DFT results

We ran LDA on a (0001) slab of MoRu3 (No. 194) (film 12.9 angstroms in thickness) and found that its WF is 5.02 eV. Experiment gives TaN (phase not stated) a work function of 4.3 eV (film, approximate, gate metal). When the (10-10) surface of TaN (P-62m) (6.0 Å film) is calculated with GGA-PBE, the WF is 3.69 eV. When a (0001) slab of Li3Ga2 (No. 166) (film 9.2 angstroms in thickness) is calculated with GGA-PBEsol, the WF is 4.23 eV. When CrB (Cmcm) is measured, the work function is 3.03 eV (298 K). When the (001) surface of CrB (Cmcm) (14.5 Å film) is calculated with r²SCAN (remark: doubtful), the WF is 4.90 eV. We ran GGA-PBEsol on a (010) slab of TaWO4 (No. 65) (film 3.6 angstroms in thickness) and found that its WF is 5.30 eV. Experiment gives Ru (hcp, P63/mmc) a work function of 4.71 eV (298 K). When a (111) slab of face-centered cubic elemental ruthenium (film 6.5 angstroms in thickness) is calculated with RPBE, the WF is 4.88 eV. When a (110) slab of GdZn (No. 221) (film 5.1 angstroms in thickness) is calculated with GGA-PBE, the WF is 3.29 eV. We ran PBE+D3 on a (11-20) slab of CdAg (No. 187) (film 10.5 angstroms in thickness) and found that its WF is 4.12 eV. When a (100) slab of TiGeSb (No. 129) (film 7.4 angstroms in thickness) is calculated with GGA-PBE, the WF is 4.27 eV. When a (0001) slab of Sn3Bi2 (No. 164) (film 21.0 angstroms in thickness) is calculated with GGA-PBE, the WF is 3.95 eV. When a (001) slab of Hf3Zr2 (No. 12) (film 14.5 angstroms in thickness) is calculated with LDA, the WF is 3.32 eV. When a (010) slab of PtNiSi2 (No. 26) (film 17.3 angstroms in thickness) is calculated with r2SCAN+SOC, the WF is 4.72 eV. We ran GGA-PBEsol on the (100) surface of TiNiGe (Pnma) (9.3 Å film) and found that its WF is 2.97 eV. We ran GGA-PBE on a slab model of the (111) surface of elemental tin (~8 Å thick, outermost Sn replaced by Sb) and found that its WF is 4.49 eV. When a (010) slab of IrPdSi2 (No. 31) (film 10.8 angstroms in thickness) is calculated with r2SCAN+rVV10, the WF is 5.05 eV. When a (11-20) slab of Co2NiSi6 (No. 164) (film 7.5 angstroms in thickness) is calculated with r2SCAN+rVV10, the WF is 5.14 eV. We ran r²SCAN on a (10-10) slab of ScInN2 (No. 166) (film 5.6 angstroms in thickness) and found that its WF is 4.66 eV. We ran RPBE on a (100) slab of WMoSi4 (No. 12) (film 7.8 angstroms in thickness) and found that its WF is 4.39 eV. When a (10-10) slab of L11 PtCu (film 6.3 angstroms in thickness) is calculated with LDA, the WF is 5.34 eV. We ran GGA-PBEsol on a (110) slab of SrCu2N2 (No. 10) (film 10.0 angstroms in thickness) and found that its WF is 3.55 eV. In the lab, HfN (Fm-3m) shows a work function of 3.7 eV. When a (001) slab of rock-salt hafnium(III) nitride (No. 225) (film 9.1 angstroms in thickness) is calculated with rev-vdW-DF2, the WF is 2.83 eV. When a (010) slab of NiCuAl (No. 8) (film 6.8 angstroms in thickness) is calculated with GGA-PBE, the WF is 4.39 eV. We ran GGA-PBEsol on a (11-20) slab of TaNbCN (No. 156) (film 9.0 angstroms in thickness) and found that its WF is 4.25 eV. When a (11-20) slab of Li2Si (No. 166) (film 4.3 angstroms in thickness) is calculated with PBE+D3(BJ), the WF is 2.85 eV. We ran GGA-PBEsol on a (11-20) slab of L11 PtCo (film 6.8 angstroms in thickness) and found that its WF is 4.90 eV. When a (11-20) slab of Co3Si2 (No. 187) (film 3.8 angstroms in thickness) is calculated with LDA (remark: doubtful), the WF is 5.09 eV. We ran GGA-PBEsol on a (100) slab of D022 NbPd3 (film 3.9 angstroms in thickness) and found that its WF is 4.94 eV. When a slab model of the (001) surface of nickel monosilicide (film thickness ~8 Å) is calculated with GGA-PBEsol, the WF is 4.56 eV. We ran rev-vdW-DF2 on a (10-10) slab of TaNb2N3 (No. 155) (film 7.3 angstroms in thickness) and found that its WF is 4.34 eV. We ran r²SCAN on the (101) surface of NiIn2 (I4/mcm) (4.2 Å film) and found that its WF is 4.17 eV. When a (110) slab of L10 iron palladium (film 9.4 angstroms in thickness) is calculated with r²SCAN, the WF is 4.51 eV. When the (100) surface of AgCu2Sn (P21/m) (10.0 Å film) is calculated with GGA-PBE, the WF is 4.30 eV.